formula	system	theory	remark	interatomic distance in the O–O bond [angstrom]	highest harmonic vibrational frequency of the defect atoms (host fixed) [cm-1]	mean Bader charge on those oxygen atoms [e]
interstitial O in amorphous InGaZnO4 of low density (5.24 g/cm³)	charge 0, as a peroxide ion, with O bonded to Ga at 1.91 Å, Ga at 1.95 Å, and O bonded to In at 2.17 Å	DFT (r2SCAN)	a learned potential made the glass	1.493	857	-0.71